First-principles data

compound  case  functional  remark  result
hydrogen-covered Si₀.₅Ge₀.₅ (001) surface with 2×1 periodicity, apart from the reaction site, with in-plane lattice constrained to silicon (ε = −2.0%)  reaction Si2H6(g) → SiH3* + SiH3* (dissociative adsorption; SiH3 goes to the Si atom and SiH3 to the Ge atom) at the two atoms of one dimer (bare Si and bare Ge), slab model with a 2.36 nm² lateral cell  transition-state theory on HSE06-D3(BJ)//r2SCAN+rVV10 with a ωB97M-V cluster correction  r2SCAN+rVV10 missed its lab check on barriers; one random arrangement of the alloy  log10 of the gas-surface reaction rate in s⁻¹ per free site at a reactant gas pressure of 1 Torr and 400 °C -1.0; log10 of the gas-surface reaction rate in s⁻¹ per free site at a reactant gas pressure of 1 Torr and 600 °C -0.3; log10 of the gas-surface reaction rate in s⁻¹ per free site at a reactant gas pressure of 1 Torr and 800 °C 0.2; log10 of the gas-surface reaction rate in s⁻¹ per free site at a reactant gas pressure of 1 Torr and 1000 °C 0.6; log10 of the rate constant in s⁻¹ from the adsorbed state at 400 °C 5.1; log10 of the rate constant in s⁻¹ from the adsorbed state at 600 °C 6.8
fluorine-terminated silicon (111) with one Si-F bond per top-layer atom  etch step (*Si)2SiF2 + HCl(g) → (*Si)SiClF2 + *SiH (HCl breaking the Si-Si back bond; once the site has reacted with 1 F2), simulation box with 1.15 nm² in-plane area  transition-state theory on rev-vdW-DF2//r2SCAN+rVV10  r2SCAN+rVV10 missed its lab check on barriers; an adsorbed atom starts beneath the surface  log₁₀[r(1 Torr, 25 °C)/s⁻¹] for reaction from the gas phase (r per free site) -18.0; log₁₀[r(1 Torr, 250 °C)/s⁻¹] for reaction from the gas phase (r per free site) -9.2; log₁₀[r(1 Torr, 600 °C)/s⁻¹] for reaction from the gas phase (r per free site) -4.5; log10 of the rate constant in s⁻¹ for reaction from the adsorbed state at 25 °C -11.2
α-cristobalite SiO₂(101) with a single-silanol density of 4.9 × 10^14 cm⁻²  etch step (*O)SiF3 + HF(g) → *OH + SiF4(g) (HF breaking the last Si-O back bond, with a neighbouring group of the surface as the proton's relay; once the site has reacted with 2 HF), periodic surface cell, 1.63 nm² in area  transition-state theory on RPBE//r2SCAN+rVV10  r2SCAN+rVV10 missed its lab check on barriers  log10 of the rate of passing over the activation barrier in s⁻¹ per available site, gas reactant at 1 Torr, 25 °C -32.6; log10 of the rate of passing over the activation barrier in s⁻¹ per available site, gas reactant at 1 Torr, 250 °C -18.5; log10 of the rate of passing over the activation barrier in s⁻¹ per available site, gas reactant at 1 Torr, 600 °C -10.9; log10 of the rate constant (s⁻¹) from the adsorbed state at 25 °C -29.3; log10 of the rate constant (s⁻¹) from the adsorbed state at 250 °C -12.3; log10 of the rate constant (s⁻¹) from the adsorbed state at 600 °C -3.3
amorphous Si₃N₄ surface terminated with 4.3 NH₂ and 4.3 NH per nm²  etch step (*N)2SiF2 + HF(g) → (*N)SiF3 + *NH (HF breaking the Si-N back bond; once the site has reacted with 1 HF), fourfold-coordinated Si, initially 1.59/1.61 Å from its F neighbors and 1.73/1.75 Å from its N neighbors, 1.73 Å bond dissociates, 1.16 nm² simulation cell  transition-state theory on HSE06-D3(BJ)//r2SCAN+rVV10 with a CCSD(T) cluster correction  r2SCAN+rVV10 missed its lab check on barriers; its edge-sharing tetrahedra may be unusually reactive; one patch of a glass that a learned potential made; one site of one small amorphous model; the surface is metastable, as it has a lower form  log₁₀[r(1 Torr, 25 °C)/s⁻¹] for reaction from the gas phase (r per free site) -15.3; log₁₀[r(1 Torr, 250 °C)/s⁻¹] for reaction from the gas phase (r per free site) -7.7; log₁₀[r(1 Torr, 600 °C)/s⁻¹] for reaction from the gas phase (r per free site) -3.6; log10 of the rate constant in s⁻¹ for reaction from the adsorbed state at 25 °C -10.5; log10 of the rate constant in s⁻¹ for reaction from the adsorbed state at 250 °C -0.7; log10 of the rate constant in s⁻¹ for reaction from the adsorbed state at 600 °C 4.5